Calculated properties

At the PBE+D3(BJ) level, a 2D sheet of β-ZrNBr (number of layers: 2) shows an E_vac − E_VBM of 6.17 eV.

At the PBE level, the (11-20) face of rhombohedral B2NP [#160] (thickness t = 8.7 Å) shows an E_vac − E_VBM of 4.86 eV.

At the PBE level, the (001) face of monoclinic Ag2CO3 [#11] (thickness t = 9.8 Å) shows an E_vac − E_VBM of 6.24 eV.

At the revPBE+D3(BJ) level, the (11-20) surface of MgZnSSe [P3m1] (6.0 Å film) shows an E_vac − E_VBM of 6.00 eV.

According to TPSS, the (0001) surface of alpha-quartz SiO2 [P3221] (5.5 Å film) has an E_vac − E_VBM of 8.30 eV. Experiment gives SiO2 (amorphous) an ionisation energy of 9.4 eV.

According to LDA, a 2D sheet of monoclinic SnSSe [#11] (number of layers: 2) has an E_vac − E_VBM of 6.29 eV.

According to PBE+D3(BJ), a 2D sheet of 1T-HfSe2 [#164] (number of layers: 2) has an E_vac − E_VBM of 5.44 eV.

At the PBE level, the (010) surface of InAl3As4 [Cm] (6.1 Å film) shows an E_vac − E_VBM of 5.14 eV.

At the PBE+D3(BJ) level, a 2D sheet of monoclinic Sn3GeSe8 [#10] (number of layers: 2) shows an E_vac − E_VBM of 5.78 eV.

At the HSE06 level, a sheet of As2Se3 [P21/c] (3 layers) shows an E_vac − E_VBM of 5.53 eV.

At the PBE0@PBE level, the (11-20) face of trigonal PtCs2C2 [#164] (thickness t = 8.6 Å) shows an E_vac − E_VBM of 3.21 eV.

At the PBE level, the (110) face of cubic GaSb (thickness t = 4.3 Å) shows an E_vac − E_VBM of 4.64 eV. When it is measured, the ionisation energy is 4.79 eV (single crystal, (110) face, 1x1 surface).